At the r²SCAN+rVV10 level, Cu3MgNi3Sc5 in Imm2 (remark: doubtful: it includes the strain energy of another functional's geometry) shows an energy of mixing ΔE_mix (reference states: MgSc5Cu6 and MgSc5Ni6, both in space group Immm) of 1.206 meV/atom.